Calculated properties

| compound | functional | remark | log10 k_des (s⁻¹) at 200 °C | log10 k_des (s⁻¹) at 300 °C | log10 k_des (s⁻¹) at 400 °C |
|---|---|---|---|---|---|
| AlF on Al-terminated NiAl(100) | detailed balance with unit sticking on r2SCAN+rVV10//rev-vdW-DF2 | the same calculation in rev-vdW-DF2 missed its lab check on binding energies | -14.1 | -8.9 | -5.3 |